Simulation summary

a-ZrO2/a-Al2O3 interface with a nearby oxygen vacancy, at a depth of 5.2 Å in amorphous Al2O3 from interface 1, 3-fold coordinated by Al | TASK (remark: one site in one model; a nearby site is lower; a lower state of another sort isn't counted; a lower structure may be missing; the same calculation in HSE06 missed its lab check) | E(+2/0) − E_V, with E_V of amorphous ZrO2: 2.33 eV
missing O atom with 2 H atoms added, near the boundary of amorphous ZrO2 on amorphous SiO2, 1.2 Å from interface 1 on the amorphous ZrO2 side | HISS (remark: one site in one model; the passivant doesn't stay bonded at the defect; the defect moves or rebonds away from this site; a nearby site is lower; a lower state of another sort isn't counted; the same calculation in HSE06 missed its lab check) | E(+4/+2) − E_V, with E_V of amorphous ZrO2: 3.55 eV